Calculated properties

r²SCAN+rVV10 gives initially bare Au(100), after adsorbing 3.0 Br per nm² (1.34 nm² cell) an avg. Bader partial charge, added Br on 2 Au of -0.29 e and a mean length of the Br-Au bonds formed by added Br with Au coordination number 2 of 2.589 angstrom.
r²SCAN+rVV10 gives originally adsorbate-free NiSi(010) (space group setting Pnma, shortest cell edge b) after an uptake of 0.9 H atoms/nm² (1.13 nm² cell) (remark: the starting surface has a lower form) an avg. Bader partial charge, added H on 1 Si of -0.68 e and a mean length of the H-Si bonds formed by added H with Si coordination number 1 of 1.497 angstrom.
r²SCAN+rVV10 predicts that amorphous HfO2 with 0.8 HBr nm⁻² adsorbed on the clean surface (1.20 nm² cell) (remark: one patch of a glass that a learned potential made) has an avg. Bader partial charge, added H on 1 O of 0.61 e and a mean length of the H-O bonds formed by added H with O coordination number 1 of 0.962 angstrom.
r²SCAN+rVV10 gives Br/Pt(111) with 11.2 Br atoms nm⁻² adsorbed on the originally clean surface (0.80 nm² cell) (remark: a rebuilt layer, which a real surface needn't reach; r2SCAN+rVV10's magnetism here may be an artefact) an avg. Bader partial charge, added Br on 2 Pt of -0.16 e and a mean length of the Br-Pt bonds formed by added Br with Pt coordination number 2 of 2.517 angstrom.
r²SCAN+rVV10 predicts that Br/Cu(110) with 2.8 Br atoms nm⁻² adsorbed on the originally clean surface (0.72 nm² cell) has an avg. Bader partial charge, added Br on 2 Cu of -0.46 e and a mean length of the Br-Cu bonds formed by added Br with Cu coordination number 2 of 2.363 angstrom.
r²SCAN+rVV10 gives the (0001) face of low quartz (SiO2), initially adsorbate-free and closed by Si–O–Si linkages, with HCl adsorbed to an areal density of 2.8 nm⁻² (1.44 nm² cell) (remark: a rebuilt layer, which a real surface needn't reach) an avg. Bader partial charge, added Cl on 1 Si of -0.78 e and a mean length of the Cl-Si bonds formed by added Cl with Si coordination number 1 of 2.017 angstrom.
r²SCAN+rVV10 gives initially bare β-Si3N4(10-10), after adsorbing 3.0 HF per nm² (1.32 nm² cell) (remark: a rebuilt layer, which a real surface needn't reach) an avg. Bader partial charge, added H on 1 N of 0.44 e and a mean length of the H-N bonds formed by added H with N coordination number 1 of 1.016 angstrom.
r²SCAN+rVV10 predicts that HF-adsorbed hydroxylated hexagonal La2O3(0001) (5.0 HF nm⁻², rearranged OH termination) (1.20 nm² cell) (remark: a rebuilt layer, which a real surface needn't reach) has a mean Bader charge (added H bonded to 1 La and 1 O) of 0.59 e, a mean H-La bond length (added H bonded to 1 La and 1 O) of 2.672 Å and a mean H-O bond length (added H bonded to 1 La and 1 O) of 0.992 Å.
r²SCAN+rVV10 predicts that hydroxylated anatase TiO2(001) (4.7 terminal OH nm⁻²) after exchange of 1.6 OH nm⁻² for F (1.28 nm² cell) (remark: a rebuilt layer, which a real surface needn't reach) has an avg. Bader partial charge, added F on 1 Ti of -0.67 e and a mean length of the F-Ti bonds formed by added F with Ti coordination number 1 of 1.805 angstrom.
r²SCAN+rVV10 gives a rearranged configuration of a-InGaZnO4 with surface OH after HCl adsorption at 0.9 molecules/nm² (1.16 nm² cell) (remark: a rebuilt layer, which a real surface needn't reach; one patch of a glass that a learned potential made) an avg. Bader partial charge, added Cl on 1 In of -0.66 e and a mean length of the Cl-In bonds formed by added Cl with In coordination number 1 of 2.407 angstrom.
r²SCAN+rVV10 gives wurtzite ZnO(10-10) (initially clean) at a coverage of 1.5 HBr/nm² (1.34 nm² cell) an avg. Bader partial charge, added Br on 2 Zn of -0.57 e and a mean length of the Br-Zn bonds formed by added Br with Zn coordination number 2 of 2.514 angstrom.
r²SCAN+rVV10 gives a rearranged configuration of a-Al2O3 with surface OH after HF adsorption at 0.9 molecules/nm² (1.11 nm² cell) (remark: a rebuilt layer, which a real surface needn't reach; one patch of a glass that a learned potential made) an avg. Bader partial charge, added F on 1 Al of -0.89 e and a mean length of the F-Al bonds formed by added F with Al coordination number 1 of 1.658 angstrom.
r²SCAN+rVV10 gives bare RuAl(110) following chlorine adsorption, 12.0 × 10¹⁴ cm⁻² Cl added (1.00 nm² cell) (remark: a rebuilt layer, which a real surface needn't reach; r2SCAN+rVV10's magnetism here may be an artefact) a mean Bader charge (added Cl bonded to 1 Al and 2 Ru) of -0.61 e, a mean Cl-Ru bond length (added Cl bonded to 1 Al and 2 Ru) of 2.485 Å and a mean Cl-Al bond length (added Cl bonded to 1 Al and 2 Ru) of 2.312 Å.
r²SCAN+rVV10 predicts that O/W(110) with 3.5 O atoms nm⁻² adsorbed on the originally clean surface (0.85 nm² cell) has an avg. Bader partial charge, added O on 3 W of -1.18 e and a mean length of the O-W bonds formed by added O with W coordination number 3 of 2.061 angstrom.
r²SCAN+rVV10 gives initially bare Ir(111), after adsorbing 11.8 Cl per nm² (0.76 nm² cell) (remark: a rebuilt layer, which a real surface needn't reach) an avg. Bader partial charge, added Cl on 1 Ir of -0.36 e and a mean length of the Cl-Ir bonds formed by added Cl with Ir coordination number 1 of 2.287 angstrom.
r²SCAN+rVV10 predicts that S/Al(110) with 8.9 S atoms nm⁻² adsorbed on the originally clean surface (0.90 nm² cell) (remark: a rebuilt layer, which a real surface needn't reach) has an avg. Bader partial charge, added S on 3 Al of -1.60 e and a mean length of the S-Al bonds formed by added S with Al coordination number 3 of 2.348 angstrom.
r²SCAN+rVV10 predicts that initially bare Si0.5Ge0.5(100), with buckled dimers (p(2×2)), after adsorbing 16.3 F per nm² (1.23 nm² cell) (remark: a rebuilt layer, which a real surface needn't reach; one random arrangement of the alloy) has an avg. Bader partial charge, added F on 1 Si of -0.86 e and a mean length of the F-Si bonds formed by added F with Si coordination number 1 of 1.581 angstrom.
r²SCAN+rVV10 predicts that HCl/Y2O3(111) (bixbyite phase, coverage 4.6 nm⁻², clean starting surface) (1.94 nm² cell) (remark: a rebuilt layer, which a real surface needn't reach) has an avg. Bader partial charge, added Cl on 3 Y of -0.79 e and a mean length of the Cl-Y bonds formed by added Cl with Y coordination number 3 of 2.859 angstrom.
r²SCAN+rVV10 predicts that Cl-adsorbed Si(100) (θ = 8.5 Cl/nm², clean starting surface: p(2×2), buckled dimers) (1.18 nm² cell) (remark: a rebuilt layer, which a real surface needn't reach) has an avg. Bader partial charge, added Cl on 1 Si of -0.76 e and a mean length of the Cl-Si bonds formed by added Cl with Si coordination number 1 of 2.053 angstrom.
r²SCAN+rVV10 predicts that Cl adsorbed at 11.9 nm⁻² on Ru(0001) bearing a 0.25 ML (2×2) adlayer of hcp-site O (1.01 nm² cell) (remark: a rebuilt layer, which a real surface needn't reach) has an avg. Bader partial charge, added Cl on 1 Ru of -0.41 e and a mean length of the Cl-Ru bonds formed by added Cl with Ru coordination number 1 of 2.284 angstrom.
r²SCAN+rVV10 gives H-adsorbed Ge(100) (θ = 6.3 H/nm², clean starting surface: p(2×2), buckled dimers) (1.28 nm² cell) an avg. Bader partial charge, added H on 1 Ge of -0.31 e and a mean length of the H-Ge bonds formed by added H with Ge coordination number 1 of 1.539 angstrom.
r²SCAN+rVV10 predicts that the hydroxylated (111) surface of bixbyite In2O3 with 3.4 bridging OH groups per nm², following adsorption of 3.4 HF per nm² (1.78 nm² cell) (remark: a rebuilt layer, which a real surface needn't reach) has an avg. Bader partial charge, added F on 1 In of -0.77 e and a mean length of the F-In bonds formed by added F with In coordination number 1 of 2.042 angstrom.
r²SCAN+rVV10 predicts that S/Mo(100) with 10.1 S atoms nm⁻² adsorbed on the originally clean surface (0.79 nm² cell) (remark: r2SCAN+rVV10's magnetism here may be an artefact) has an avg. Bader partial charge, added S on 5 Mo of -0.89 e and a mean length of the S-Mo bonds formed by added S with Mo coordination number 5 of 2.516 angstrom.
r²SCAN+rVV10 gives initially bare TiN(100), after replacing 1.4 N per nm² by O (0.71 nm² cell) an avg. Bader partial charge, added O on 5 Ti of -1.44 e and a mean length of the O-Ti bonds formed by added O with Ti coordination number 5 of 2.207 angstrom.